First-principles data

We ran DFT (r2SCAN) on tetragonal Ac2Lu4O8IBr (I4/mmm) and found that its effective mass of electrons is 0.34 m0.

We ran DFT (r2SCAN) on Rh2NiCuAl4 (Amm2) and found that its formation enthalpy is -0.8 eV/atom.

When monoclinic Hf2Nb3Te4 (Cm) (applied [001]–[010] shear of +2.4%) is calculated with DFT (PBEsol), the average DOS within approximately ±0.2 eV of the Fermi level is 0.446 states/eV per atom, the total energy per atom referenced to zero strain is 2.429 meV/atom and the σ_shear is 1.456 GPa.

When monoclinic Ba3Sr3Pb2SbGe3 (C2) ((010) biaxial strain, ε = +2%) is calculated with MS-B86bl, the average DOS within approximately ±0.4 eV of the Fermi level is 0.530 states/eV per atom.

When monoclinic HfSe3 (P21/m) is calculated with DFT-LDA, the calculated band-gap energy is 0.0 eV. As measured, it has an optical gap of 1.02 eV (ZrSe3 type, diffuse reflectance spectroscopy).

We ran DFT (r2SCAN) on trigonal Ti3W3Al2C4 (P3m1) (under uniaxial strain of -0.8% in the [0001] direction) and found that its average volume per atom is 12 A^3/atom.

When SrLa2SnO6 (R-3) is calculated with hybrid DFT (HSE06), the bulk modulus B_0 is 98 GPa.

When tetragonal Nb7Cu (I4/mmm) (applied [001]–[100] shear of +1.8%) is calculated with PET-OMAD-S (machine-learned potential), the total energy per atom referenced to zero strain is 0.448 meV/atom and the σ_shear is 0.466 GPa.

We ran DFT (PBEsol) on monoclinic Rh6PtCu (C2/m) and found that its min. optical phonon freq. at Γ (imag. as negative) is 128.0 cm-1.

We ran vdW-DF2 on triclinic C16H22Br6F2P2Sn (P-1) (remark: doubtful) and found that its hole eff. mass (directional harmonic avg.) is 2.349 m0.

We ran r2SCAN+D3(BJ) on monoclinic HfZrTi2Te8 (P2/m) (under uniaxial strain of -0.75% in the [100] direction) and found that its longest Zr–X distance (X = first-shell neighbor) is 2.879 angstrom and its average transverse strain is 0.166 %.

We ran PBEsol+DMFT on Zr2CrAu (P4/mmm) (on the lattice of Zr2MoAu) and found that its largest paramagnetic-state d-shell local moment at long times is 0.649 Bohr magnetons, its largest instantaneous d-electron local moment is 2.050 Bohr magnetons and its mass enhancement factor is 1.266.

We ran HLE17 on orthorhombic Hf2TaSi2Ge (Cmmm) and found that its average DOS within approximately ±0.2 eV of the Fermi level is 0.490 states/eV per atom.

When monoclinic KAgCdS2 (P2/c) is calculated with DFT-LDA (remark: doubtful: it includes the strain energy of another functional's geometry), the formation enthalpy is -0.7 eV/atom.

When triclinic PdPtNi2Si4 (P1) (P1 atomic arrangement with 33% mixed pairs) is calculated with hybrid DFT (HSE06), the average DOS within approximately ±0.4 eV of the Fermi level is 0.235 states/eV per atom.

We ran hybrid DFT (HSE06) on tetragonal NaAgGaBO4 (I-4) and found that its calculated smallest direct gap is 4.044 eV.

We ran GLLB-SC on Cd3Pb2Se3TeS (Cm) and found that its hole eff. mass (directional harmonic avg.) is 0.683 m0.

When TaWSn2S8 (P3m1) (on the lattice of TaWV2S8) is calculated with DFT-LDA, the calculated band-gap energy is 0.0 eV.

When tetragonal BaTiSe3 (I4/mcm) is calculated with PET-MAD-S 1.6 (machine-learned potential), the bulk modulus B_0 is 63 GPa.

When tetragonal Fe6SiGe (P4/mmm) (AFM stacking of FM (100) layers) is calculated with rMGGAC, the total magnetic moment per atom is 0.1 μB per atom.

When monoclinic IrPt2PdSi4 (Pm) ((010) biaxial strain, ε = -1%) is calculated with r2SCAN+rVV10, the average DOS within approximately ±0.2 eV of the Fermi level is 0.218 states/eV per atom.

We ran WC on HfZr (P-6m2) (+2% biaxial strain in the (0001) plane) and found that its average DOS within approximately ±0.2 eV of the Fermi level is 0.966 states/eV per atom and its Fermi-surface average of v_F is 3.084 10⁵ m/s.

We ran DFT (r2SCAN) on Ag5BiO5 (C2/m) and found that its average DOS within approximately ±0.4 eV of the Fermi level is 0.324 states/eV per atom.

When monoclinic TaMo3S7Se (Cm) is calculated with r2SCAN+D3(BJ), the average DOS within approximately ±0.4 eV of the Fermi level is 0.258 states/eV per atom.

When orthorhombic Ta3W2Mo3 (Pmmm) ((001) biaxial strain, ε = -1%) is calculated with MN15-L, the average DOS within approximately ±0.2 eV of the Fermi level is 0.491 states/eV per atom.

We ran GFN1-xTB (tight binding) on monoclinic In5P3As2 (C2) and found that its average volume per atom is 27 A^3/atom.

We ran DFT (r2SCAN) on trigonal ZrTiSe2Te2 (P-3m1) (remark: doubtful: it includes the strain energy of another functional's geometry) and found that its formation enthalpy is -1.1 eV/atom.

When C8H6Br2N2 (Pca21) is calculated with r2SCAN+D3(BJ), the average volume per atom is 12 A^3/atom.

We ran vdW-DF3-opt2 on triclinic Hf2Zr2RuRh3 (P1) (remark: doubtful: it includes the strain energy of another functional's geometry) and found that its energy difference ΔE with respect to the Amm2 arrangement having 40% dissimilar-atom pairs is 25.27 meV/atom.

We ran rVV10 on triclinic C8H7BrO2 (P-1) ((001) biaxial strain, ε = +2%) and found that its total energy per atom referenced to zero strain is 0.356 meV/atom and its avg. in-plane stress (+ = tension) is 0.330 GPa.

We ran hybrid DFT (HSE06) on monoclinic AgCdGaTe2Se (Cc) and found that its calculated band-gap energy is 1.0 eV.

When rhombohedral Rb3KIn4Bi4H4 (R3m) is calculated with hybrid DFT (HSE06), the effective mass of electrons is 0.03 m0.